Computed values

crystal & symmetry & case & functional & remark & result & expt. \\
\hline
ScAlO3 & R3c & (11-20) slab, film thickness 10.1 Å & PBEsol & - & γ_surf 1.65 J/m² & - \\
Sn2Pt2S4Te3Se & - & atomically thin sheet & PET-OMat-S (machine-learned potential) & - & mixing energy relative to isostructural SnPtS2Se2 and SnPtS2Te2 sheets 2.586 meV per atom & - \\
YScGeSiO7 & P1 & - & SevenNet-0+D3(BJ) (machine-learned potential) & - & polycrystalline transverse sound velocity 3.474 km/s; θD from the mean sound velocity 496.2 K & - \\
InAl2P3 & P3m1 & - & PBE & - & average volume per atom 22.6 Å³/atom & - \\
L10 MnGa & P4/mmm & (110) slab, film thickness 5.8 Å & PBE & - & γ_surf 1.43 J/m² & - \\
Ti3Sb & Pm-3n & Pb substituting for Sb, 1 in 8 & PBEsol & - & unit-cell parameter a 5.161 angstrom; doped-site bond distance d_avg, averaged over the 12 nearest neighbours 2.930 angstrom; per-atom volume change ΔV/V0 0.567 % & - \\
TaWMo3 & Cm & (010) slab, film thickness 4.5 Å & EAM (force field) & - & γ_surf 2.23 J/m² & - \\
WCoCuAl & P4mm & (110) surface, 5.9 Å film & r2SCAN+rVV10 & doubtful & work function φ 4.65 eV & - \\
Cu2Sb & P4/nmm & (100) slab, film thickness 5.9 Å & vdW-DF2 & - & computed E_gap 0.00 eV & bulk Cu2Sb (P4/nmm): band gap 0 eV (a metal, no gap) \\
chalcostibite CuSbS2 & - & (100) slab, film thickness 12.0 Å & r2SCAN & - & ⟨dNN⟩ 2.337 angstrom; film thickness t from the outermost nuclear positions 10.89 angstrom; minimum interatomic distance 2.181 angstrom & - \\
AlB2-type MgB2 & P6/mmm & - & PBE+D3(BJ) & doubtful: it includes the strain energy of another functional's geometry & heat of formation -0.17 eV per atom & formation enthalpy -13.3 kcal/mol (298 K) \\
GaAlSb2 & R3m & titanium-on-aluminum substitution, substitution level 1/7 & PBE & - & net spin magnetic moment per cell 0.998 μ_B; maximum local spin moment 0.693 μ_B & - \\
PtIrGeSi & Pmn21 & (100) slab, film thickness 5.4 Å & PBE & - & work function φ 4.82 eV & - \\
Al3InP2Sb2 & Fmm2 & - & PBEsol & - & electron band mass 0.16 mₑ & - \\
MoSiC2 & P63mc & - & LDA & - & electronic density of states near the Fermi level (within about 0.4 eV) 0.440 states/eV per atom & - \\
CdZnO2 & Pmn21 & (010) slab, film thickness 6.1 Å & PBE & - & electron affinity 5.59 eV & - \\
Li2VAlO4 & Pmmn & neutral vacant lithium site, 32 atoms/cell & PBE0 & doubtful & computed widest band gap in the vicinity of the Fermi level 2.150 eV & - \\
BeGeAs2 & R3m & (11-20) slab, film thickness 3.8 Å & rev-vdW-DF2 & doubtful: it includes the strain energy of another functional's geometry & γ_surf 0.75 J/m² & - \\
Hg3ZnSeSTe2 & Cm & - & PET-OMAD-S (machine-learned potential) & - & heat of formation -0.23 eV per atom & - \\
MgCdZn4O6 & P3m1 & neutral magnesium-on-zinc antisite (site 4 of 4), 36 atoms per supercell, pure elements as reference & MACE-MPA-0 (machine-learned potential) & - & defect formation energy -2.40 eV & - \\
Al3GaF12 & Im-3m & - & PBEsol & - & average volume per atom 12.4 Å³/atom & - \\
TiS & P-6m2 & (11-20) surface, 9.6 Å film & PW91 & - & computed E_gap 0.00 eV & - \\
MgCd3S2Se2 & Cm & (010) slab, film thickness 6.3 Å & PBEsol & - & γ_surf 0.44 J/m² & - \\
W4Mo & R-3m & (0001) slab, film thickness 4.6 Å & PBEsol & - & ⟨dNN⟩ 2.479 angstrom; film thickness t from the outermost nuclear positions 3.156 angstrom; minimum interatomic distance 2.422 angstrom & - \\
BaSrRuSnO6 & I-4 & - & PBE & - & heat of formation -1.93 eV per atom & - \\
MgCd2Zn3O6 & Cm & - & PET-OMat-S (machine-learned potential) & - & Voigt–Reuss–Hill shear modulus 32.56 GPa; Young's modulus (Voigt–Reuss–Hill average) 88.94 GPa & - \\
MoPt2Si3 & Pmc21 & palladium-on-platinum substitution (5-fold site), with 12.5% palladium & PBEsol & - & electronic density of states near the Fermi level (within about 0.4 eV) 0.222 states/eV per atom & - \\
SnCN2H5I3 & Amm2 & - & PET-MAD-S 1.6 (machine-learned potential) & - & heat of formation -0.42 eV per atom & - \\
SnGeS2Se2 & - & gallium-on-germanium substitution in a sheet, with 25% gallium & vdW-DF-cx & - & computed widest band gap in the vicinity of the Fermi level 0.487 eV; computed energy gap between occupied and unoccupied states 0.000 eV & - \\
CrMn2Te3 & P-1 & Bi substituting for Cr, 1 in 4 & SevenNet-l3i5 (machine-learned potential) & doubtful: it relaxed to a cell whose proportions differ from the given one's by over 8% & substitution energy E_sub 0.89 eV & - \\
Ga2Te5 & I4/m & germanium-on-gallium substitution, substitution level 1/8 & r2SCAN & - & unit-cell parameter a 8.134 angstrom; c-axis lattice parameter 6.941 angstrom; doped-site bond distance d_avg, averaged over the 4 nearest neighbours 2.748 angstrom; per-atom volume change ΔV/V0 -0.105 % & - \\
YMoSe3 & P3m1 & atomically thin sheet, layer number N = 1 & PBE+rVV10L & doubtful & work function φ 5.92 eV & - \\